DFT results

With r2SCAN+rVV10, we obtain for the reaction Si-O + NH3 → Si-NH2 + H-O of one molecule with one Si-O bond in a-La2Si2O7 (at one 1.71 Å bond picked as typical, with the attacked Si bonded to 4 O, and the leaving O to 2 Si and 1 La at angles of 88° and 127° to the bond, at the transition state) (remark: a learned potential made the glass; other bonds change too; the highest of 2 saddles; a higher saddle may lie on the way) a r(Si_attacked–O_leaving) of 3.35 Å, a distance of the molecule's nitrogen atom from the attacked silicon atom of 1.77 Å, an internuclear distance r from the transferred H to the N of the attacking molecule of 2.62 Å and an O(leaving)–H(transferred) distance of 0.97 Å. With RPBE//rev-vdW-DF2, we obtain for SiHCl3* → SiHCl2* + Cl* on Co/Si-terminated CoSi(100) with 3.2 Me-amd per nm² (1.56 nm² cell, Me-amd: N,N'-dimethylacetamidinate) (remark: not checked against measurements; the layer rearranges into a lower form than its reference; the layer has a lower arrangement that the search missed) a reaction energy at infinite separation of the adsorbed species of 1.10 eV. With r2SCAN molecular dynamics, we obtain for the recoil ejection of Si from the surface of bare 4H-SiC(11-20) (kick along the outward normal to the Si atom, which has 3 Si-C bonds to the surface and lies 0.23 Å below the highest atom, 1.07 nm² cell at 0 K, one trajectory after a recoil of 14.0 eV) an E⊥(Si) at t = 5.59 fs of 12.60 eV, an E⊥(Si) at t = 11.55 fs of 10.84 eV, an E⊥(Si) at t = 16.89 fs of 9.57 eV, an E⊥(Si) at t = 23.88 fs of 7.20 eV, an E⊥(Si) at t = 32.11 fs of 4.71 eV and an E⊥(Si) at t = 42.21 fs of 2.82 eV. Calculations on randomly distributed Nb_Al substitutional defects in NiAl (Pm-3m) (11.8 per 100 lattice sites, or 24% of the Al sites, begun with parallel moments, atoms at rest, averaged over directions) with LDA + Kubo-Greenwood on PBEsol geometries yield a spin-up residual resistivity (spin parallel to the initial moments) of 230 micro-ohm cm and a residual resistivity ρ_↓ of the spin channel antiparallel to the initial magnetic moments of 230 micro-ohm cm.